Calculated properties

According to CCSD(T)//ωB97X-D3(BJ), the gas-phase dissociative ionization e⁻ + RuF2(OH) → RuF2⁺ + OH + 2 e⁻ (remark: not checked against measurements) has a reaction threshold energy from thermochemistry at 0 K of 12.89 eV. At the PBEsol ΔSCF on r²SCAN+rVV10 geometries level, a surface Hf atom (bonded to 5 O, and to F of the adsorbate; 1.0 Å below the adsorbate-free surface's top heavy atom) beside reacted NF3 (split into NO (with O from the slab, with no bond to the surface) and 3 × F (on Hf)) on bare m-HfO2(-111) surface (surface concentration Γ = 0.76 nm⁻²) (remark: its lab check passed, but had no case like this; other products may be lower; less sure for a transition metal in a compound) shows a XPS chemical shift of Hf 4f7/2 from the substrate component of 0.50 eV. At the ωB97M-V//ωB97X-D3(BJ) level, the gas-phase dissociation Ru(O)H2⁻ → Ru(O)H + H⁻ (remark: not checked against measurements) shows a 0 K dissociation energy of 3.74 eV. According to RPBE//rev-vdW-DF2, the reaction IrCl(CO)3(g) + 3/2 SiH2Cl2(g) → IrSi(s) + 1/2 SiCl2(g) + 3 CO(g) + 3 HCl(g) (remark: this method missed its lab check, putting depositions too far uphill) has a ΔE_rxn (electronic) of 2.80 eV, a free energy of reaction, ΔGr, at 200 °C and a partial pressure of 1 bar for each gas of 0.06 eV, a free energy of reaction, ΔGr, at 300 °C and a partial pressure of 1 bar for each gas of -0.47 eV and a free energy of reaction, ΔGr, at 400 °C and a partial pressure of 1 bar for each gas of -0.99 eV. At the PBEsol + Landauer transport level, Mg at the (10-12)[1-210] symmetric tilt boundary in hexagonal close-packed Ru (replacing Ru, 5.84 solute atoms per nm²) (remark: the same calculation in r2SCAN missed its lab check on pure metals' clean boundaries; may not be converged) shows an increase in resistance-area product over the clean boundary of 0.351 fΩ m², a RA of 0.895 fΩ m², a mean electron reflectivity of 60.8 % and an areal Landauer conductance of 0.6791 ×10¹⁵ S/m². At the r²SCAN+rVV10//rev-vdW-DF2 level, the reaction CH* → C* + H* on Mo/Si-terminated tetragonal MoSi2(110) (remark: not checked against measurements) shows a ΔE_rxn (species adsorbed separately) of 0.98 eV. At the PBE0-D3(BJ) level, the gas-phase reaction InH2Me → InH + CH4 (remark: not checked against measurements) shows a reaction enthalpy change, ΔH_rxn (298 K) of -21.0 kJ/mol and a reaction entropy at 298 K and 1 bar of 103 J/(mol K). According to DD-PBE0 on HSE06 geometries, B on Si's site next to interstitial Si in diamond cubic Si [Fd-3m] (charge 0, spin 1/2, about Cs symmetry, nucleus: Si with 1 B at 1.98 Å and 3 Si at 2.36 to 2.53 Å, part of the defect, 1.98 Å from the atom with the most spin) (remark: this charge is never the stable one) has a Voronoi spin population of the atom of 0.046 electrons. According to r²SCAN+rVV10//rev-vdW-DF2, acac(ads) → CH3C(O)CC(CH3)O(ads) + H(ads) on NiAl(110) with mixed Al/Ni termination (acac: acetylacetonate) (remark: the same calculation in rev-vdW-DF2 missed its lab check) has an activation energy from the adsorbed reactant of 0.53 eV. According to LDA, AlN (wurtzite), Zn content 8.33% and Si content 8.33% of cation sites ((0001)-oriented film at -3% biaxial strain, single Al40Zn4Si4N48 special quasirandom structure) (remark: the same calculation in r2SCAN+rVV10 missed its lab check) has an ordinary component of the high-frequency dielectric tensor, E ⊥ c of 4.55 and a high-frequency relative permittivity ε∞ along c of 4.88. At the r²SCAN on HSE06 geometries level, Ge at the N position in wurtzite GaN (charge +1, spin 1, about C3v symmetry, nucleus: Ga with 4 N at 1.94 to 1.97 Å, 3.69 Å from the atom with the most spin, mean of 6 alike) (remark: the isotropic part lacks core polarization; in a test radical the isotropic part was over 25% off the all-electron value) shows a ⁶⁹Ga isotropic hyperfine coupling of -4.69 MHz and a ⁶⁹Ga anisotropic hyperfine parameter b (A∥ = a + 2b) of 0.26 MHz. According to scalar-relativistic r²SCAN, a free pair of neutral osmium and platinum atoms (lowest-lying state found, taken as positive with the positive pole at Pt) has a dipole moment at R = 1.6 Å of 1.01 D, a dipole moment at R = 1.8 Å of -0.38 D, a dipole moment at R = 2 Å of -0.66 D and a dipole moment at R = 2.2 Å of -1.02 D. According to r2SCAN, Gd-substituted wurtzite AlN (8.33% cation-site substitution) ((0001) monodomain film, in-plane biaxial strain +3%, a single quasi-random Al44Gd4N48 configuration) (remark: not checked against measurements) has a stress-form piezoelectric constant (e33) of 2.19 C/m², a stress-form piezoelectric constant (e31) of -0.45 C/m², a stress-form piezoelectric constant (e15) of -0.12 C/m² and an effective e31 of a clamped film of -1.32 C/m². According to r²SCAN+rVV10, one Pd atom on a perfect, vacancy-free 1T-PtS2 ML sheet (freestanding) (saddle-point geometry for through-sheet diffusion) has a deformation energy of the sheet of 5.26 eV. At the r²SCAN with semicore states level, an O atom (bonded to 1 Ga and 3 Zn at 1.84 to 2.10 Å) in a-InGaZnO4 cooled at a rate of 3 × 10¹² K/s (sample 3, generated by quenching, no defect introduced) (remark: such values missed their lab check; a learned potential made the glass) shows a ¹⁷O QCC (C_Q) of -2.88 MHz. At the ωB97M-V/C-PCM//B3LYP-D4 level, the aqueous reaction with reactants HBr and Ga(OH)2(NH2)(H2O) and products NH3 and GaBr(OH)2(H2O) (1 M undissociated species in pure water, implicit solvent only) (remark: checked against only a few measurements) shows a Gibbs free energy of reaction at 25 °C of -31.9 kJ/mol. At the B2GP-PLYP-D3(BJ)//ωB97X-D3(BJ) level, the gas-phase dissociation ZnH(OMe) → ZnH + OCH3 (remark: not checked against measurements) shows a BDE at 0 K of 3.73 eV. According to r²SCAN with semicore states, an In atom (bonded to 5 O at 2.05 to 2.34 Å) in amorphous multicomponent oxide with In, Ga and Zn cations in a mole ratio of 3:1:2 (sample 6, generated by quenching, no defect introduced) (remark: such values missed their lab check, which had only other elements; a learned potential made the glass) has an indium-115 quadrupolar coupling C_Q of -232 MHz. According to HSE06, an N atom (bonded to 3 Si at 1.70 to 1.84 Å; 1.7 Å from the defect's centre; 1.3 Å into the amorphous Si3N4 from the interface) at a Si dangling bond (backed by three N) (charge +1; 2.5 Å into the amorphous Si3N4 from the interface) in a stack of SiO2/Si3N4 interface model 2 (remark: one small model of the interface) has an IAO partial charge on N in the ground state of -1.06 e. At the HSE06-D3(BJ)//r²SCAN+rVV10 level, the reaction [C2H3O2]* + Mo(CO)6 → [C2H3O2]Mo(CO)5* + CO at a full inhibitor layer of acetic acid (bound by AcOH + OH* → C2H3O2* + H2O; 5.4 per nm²) on amorphous Al2O3 with 7.2 OH/nm² (1.11 nm² of surface per supercell) (remark: not checked against measurements; one patch of a glass that a learned potential made; the reference layer relaxed to a lower form; the slab has a lower form) shows an ETS relative to the separated reactants of 0.76 eV, an Ea from the adsorbed state of 1.31 eV, an energy change of reaction from isolated reactants to adsorbed products of 0.18 eV and a ΔE_rxn (separated reactants → separated products) of 0.35 eV. At the harmonic transition-state theory on r²SCAN+rVV10//rev-vdW-DF2 level, cyclo[CH2CH2CH2CH2CH2](ads) → cyclo[CH2CH2CH2CH2CH](ads) + H(ads) over Si-terminated Mo3Si (110) (remark: the same calculation in rev-vdW-DF2 missed its lab check on barriers; the barrier may be too low, as DFT didn't follow the whole path) shows a log10 of the forward rate constant in s⁻¹ at 200 °C of 0.5, a log10 of the forward rate constant in s⁻¹ at 300 °C of 2.4, a log10 of the forward rate constant in s⁻¹ at 400 °C of 3.7, a log10 of the backward rate constant in site⁻¹ s⁻¹ at 300 °C and unit coverages of 4.0 and a log10 γ at 300 °C, γ = reaction probability per gas-surface collision of -9.3. According to r2SCAN, an unsupported Ø 0.44 nm nanowire with [111] axial orientation, made of N1 Zr1 [Fm-3m, #225] (10-atom Zr5N5 repeat unit) has a broken-bond fraction of the ideal bulk-truncated structure (bulk bonds ≤ 2.75 Å) of 53 % and a share of atoms with fewer nearest neighbours than in the bulk (ideal cut) of 100 %. At the transition-state theory on ωB97M-V//r²SCAN+rVV10 level, the reaction H* + H* → H2(g) (recombinative desorption; both atoms leave one Ge atom) with both atoms from the first of two neighbouring top atoms that aren't dimerised (GeH-H and GeH-H) on H-passivated Ge(001)-(2×1) with −3.0% biaxial in-plane strain (slab model with a 2.41 nm² lateral cell) (remark: r2SCAN+rVV10 missed its lab check on barriers) shows a log10 of the rate constant in s⁻¹ at 300 °C of -1.7, a log10 of the rate constant in s⁻¹ at 400 °C of 0.6 and a log10 of the rate constant in s⁻¹ at 500 °C of 2.3. At the ωB97X-D3(BJ) level, gaseous Rh(acac)(cod) (name: (acetylacetonato)(1,5-cyclooctadiene)rhodium) shows a Hirshfeld charge of the rhodium atom of 0.34 e, a Hirshfeld charge on the acac ligand of -0.26 e and a Hirshfeld charge on the 1,5-cyclooctadiene ligand of -0.09 e.